Calculations on a surface Hf atom (bonded to 6 O, and to O of the adsorbate; 1.8 Å below the adsorbate-free surface's top heavy atom; one of 2 alike) beside reacted BuPO3H2 (split into C4H10O3P (on Hf) and H (on O)) on OH-terminated m-HfO2(-111) (terminal OH: 2.3 nm⁻², bridging OH: 2.3 nm⁻²) (surface concentration Γ = 0.76 nm⁻²) with r2SCAN ΔSCF on r2SCAN+rVV10 geometries (remark: its lab check passed, but had no case like this; other products may be lower; less sure for a transition metal in a compound) yield a hafnium 4f7/2 core-electron binding energy shift (ΔCEBE) from the same level in the substrate of 0.12 eV, a Hf 4f7/2 CLS in the initial-state approximation, relative to the substrate peak of 0.04 eV and a final-state (screening) contribution to the Hf 4f7/2 binding energy shift from the substrate line of 0.08 eV.